{"formula": "the aqueous cleavage of the Si-O bond of Si(CH3)(OH)2-OSiH3 (a cluster model of a low-k organosilicate) by acid hydrolysis with H3O⁺", "case": "2 further explicit waters, etchant at 1 mol/L, associative path", "xc": "ωB97M-V/C-PCM//B3LYP-D4", "remark": "this method missed its lab check; the change with temperature is unreliable; probably too high, as the hydronium must stay beside the bond", "log₁₀(k_TST/s⁻¹) per bond (80 °C, [etchant] = 1 M)": -0.6, "log₁₀(k_TST/s⁻¹) per bond (160 °C, [etchant] = 1 M)": 0.3}